Calculated properties

Crystal, Space group, Theory, Result
V2W7N10, P4/mbm, r2SCAN, formation energy -0.60 eV/atom
CeBC, Cmcm, r2SCAN, density 6.62 g/cm³; energy above competing phases 74 meV/atom; cohesive energy 6.40 eV/atom; states at Fermi level 0.56 per eV per atom
Ba6Cm2Mo3O18, R-3, r2SCAN+U, overpotential of oxygen evolution 0.84 V; free energy of the step from OH to O 2.07 eV; free energy of adsorbed OH 1.50 eV; distance from 1.6 eV of the free energy of the step from OH to O 0.47 eV
Sc₆Zr₂N₇, Fm3̄m, r2SCAN, calculated band gap 0.00 eV